DFT results

Ir-Al compound IrAl3 [No. 194], Na3As-type crystal, [2-1-10] tensile test, cell otherwise free to relax / r2SCAN / length of the most stretched Ir–Al bond at 0% tensile strain: 2.793 angstrom / length of the most stretched Ir–Al bond at 1% tensile strain: 2.814 angstrom / length of the most stretched Ir–Al bond at 2.5% tensile strain: 2.845 angstrom